Simulation summary

According to HSE06 hybrid DFT, Ni$_{5}$AgIn$_{9}$ in P31m (-1% biaxial strain in the (0001) plane) has a density of states N(E) averaged over approximately E$_{F}$ ± 0.4 eV of 0.223 states/eV per atom and a ⟨σ$_{∥}$⟩ (tension positive) of -2.155 GPa.

At the PET-OMat-S (machine-learned potential) level, Ag4Sn in R-3m shows a lowest zone-center optical phonon frequency (negative if imaginary) of 27.59 1/cm.

According to HSE06 hybrid DFT, HfCr6P4 in P-6m2 has a density of states N(E) averaged over approximately E$_{F}$ ± 0.4 eV of 0.617 states/eV per atom, a modulus of rigidity (Hill average) of 70.64 GPa, a Young's modulus E in the Hill approximation of 193.7 GPa, an elastic stiffness constant C$_{11}$ of 330.1 GPa, an elastic stiffness constant C$_{12}$ of 262.6 GPa and an elastic stiffness constant C$_{13}$ of 181.4 GPa.

According to mBJ, theta-Al$_{2}$O$_{3}$ (+3.6% uniaxial strain along [100], other dimensions held) has a harmonic average of the effective mass of holes over crystal directions of 4.410 m_e.